GeSSe (C2), C2 order / RPBE (remark: doubtful: it includes the strain energy of another functional's geometry) / energy relative to the I212121 order: 0.545 meV/atom